Compound  Space group  Functional  Result
BaBiCuSe3  P21/m  r2SCAN + spin-orbit coupling  valence spin splitting 0.00 meV; valence spin splitting coefficient α 0.00 eV Å; conduction spin splitting 0.00 meV; conduction spin splitting coefficient α 0.00 eV Å
TlBiO2  C2/c  r2SCAN + spin-orbit coupling  valence spin splitting 0.00 meV; valence spin splitting coefficient α 0.00 eV Å; conduction spin splitting 0.00 meV; conduction spin splitting coefficient α 0.00 eV Å
Na2LiVS4  Pmn21  r2SCAN + spin-orbit coupling  valence spin splitting 0.00 meV; conduction spin splitting 0.00 meV
KAuO  I4/mmm  r2SCAN + spin-orbit coupling  valence spin splitting 0.00 meV; valence spin splitting coefficient α 0.00 eV Å; conduction spin splitting 0.00 meV; conduction spin splitting coefficient α 0.00 eV Å
C4H4Br4O4Pb3  Pbcn  r2SCAN + spin-orbit coupling  valence spin splitting 0.00 meV; valence spin splitting coefficient α 0.00 eV Å; conduction spin splitting 0.00 meV; conduction spin splitting coefficient α 0.00 eV Å
C7H5ON  P-1  r2SCAN + spin-orbit coupling  valence spin splitting 0.00 meV; valence spin splitting coefficient α 0.00 eV Å; conduction spin splitting 0.00 meV; conduction spin splitting coefficient α 0.00 eV Å
KBiTe2  R-3m  r2SCAN + spin-orbit coupling  valence spin splitting 0.00 meV; valence spin splitting coefficient α 0.00 eV Å; conduction spin splitting 0.00 meV; conduction spin splitting coefficient α 0.00 eV Å
Cs2Te4O9  I-42d  r2SCAN + spin-orbit coupling  valence spin splitting 0.00 meV; conduction spin splitting 0.00 meV
C14H17NO  P-1  r2SCAN + spin-orbit coupling  valence spin splitting 0.00 meV; valence spin splitting coefficient α 0.00 eV Å; conduction spin splitting 0.00 meV; conduction spin splitting coefficient α 0.00 eV Å
Rb2TiBr4F2  I4/mmm  r2SCAN + spin-orbit coupling  valence spin splitting 0.00 meV; valence spin splitting coefficient α 0.00 eV Å; conduction spin splitting 0.00 meV; conduction spin splitting coefficient α 0.00 eV Å
C13H13N3O2  P21  r2SCAN + spin-orbit coupling  valence spin splitting 2 meV; conduction spin splitting 0.00 meV
C12H4N2S2  P-1  r2SCAN + spin-orbit coupling  valence spin splitting 0.00 meV; valence spin splitting coefficient α 0.00 eV Å; conduction spin splitting 0.00 meV; conduction spin splitting coefficient α 0.00 eV Å